{"compound": "CuBSe2", "space_group": "Pna21", "method": "r2SCAN", "frequency of the strongest IR mode [cm-1]": 495, "integrated molar absorption coefficient of the strongest IR band [km/mol]": 212, "total infrared intensity [km/mol]": 779, "largest ω_LO among the polar modes [cm-1]": 629}
{"compound": "Al₂SSe₂", "space_group": "Imm2, orthorhombic", "method": "r²SCAN+rVV10 and r²SCAN", "frequency of the strongest IR mode [cm-1]": 311, "integrated molar absorption coefficient of the strongest IR band [km/mol]": 619, "total infrared intensity [km/mol]": 1996, "largest ω_LO among the polar modes [cm-1]": 545}